Simulation summary

Q: What does r2SCAN give for Ti2ZrC3 (space group Immm) (+1.2% shear strain between [100] and [001])?
A: The near-Fermi-level density of states (DOS, window half-width ≈ 0.2 eV) is 0.133 states/eV per atom, the total energy per atom referenced to zero strain is 0.927 meV atom⁻¹ and the shear stress τ is 2.227 GPa.

Task: estimate the r2SCAN result for Zr2Ti4GeAs2 (space group Amm2) (at 4.5 GPa).
Answer: near-Fermi-level density of states (DOS, window half-width ≈ 0.2 eV) 0.424 states/eV per atom